{"compound": "the gas-phase dissociative electron attachment e⁻ + HNiPr2 → (CH3)2CHNHC(CH3)2 + H⁻", "system": "parent molecule: diisopropylamine", "method": "CCSD(T)//ωB97X-D3(BJ)", "remark": "not checked against measurements", "thermochemical threshold energy at 0 K [eV]": 3.11}
{"compound": "dissociative (e,2e) reaction of gas-phase MoF₅Cl leading to neutral MoF₅ and the Cl⁺ ion", "method": "B2GP-PLYP-D3(BJ)//ωB97X-D3(BJ)", "remark": "not checked against measurements", "thermochemical threshold energy at 0 K [eV]": 15.05}
{"compound": "gas-phase dissociative ionization e⁻ + Rh(acac)(CO) → Rh(acac) + CO⁺ + 2 e⁻", "system": "acac: acetylacetonato", "method": "PBE0-D3(BJ)//ωB97X-D3(BJ)", "remark": "not checked against measurements; a ground state's spin is unsure", "thermochemical threshold energy at 0 K [eV]": 16.37}
{"compound": "the gas-phase dissociative electron attachment e⁻ + GeBrI2 → GeI2 + Br⁻", "method": "CCSD(T)//ωB97X-D3(BJ)", "remark": "not checked against measurements", "thermochemical threshold energy at 0 K [eV]": -1.66}